According to r²SCAN+rVV10, Au$_3$Pt$_2$ in R-3m, rhombohedral has a volume per atom of 16 Å^3/atom.